LAK on r²SCAN geometries predicts that a Ga atom (bonded to 5 O; 3.48 Å from the defect) at an O vacancy holding one H (charge +1; as H on metal; the missing O was bonded to 1 In, 2 Ga and 1 Zn; nearest metals Ga at 1.9 Å, Zn at 2.1 Å, In at 2.3 Å, Ga at 2.5 Å and Ga at 2.9 Å) in InGaZnO4 in the amorphous state (remark: such values missed their lab check; a learned potential made the glass) has a gallium-71 quadrupolar coupling C_Q of -13.3 MHz. DFT-HSE06 predicts that As_O in low quartz (silica) (in its lowest form at each charge) (remark: the spin is unsure; not checked against measurements) has an E(+/0) - E_VBM of 2.51 eV, a pressure coefficient of the energy separation from the VBM up to the (+1/0) level of 91 meV/GPa and a rate of change with pressure of EC − ET for the (+1/0) level of 14 meV/GPa.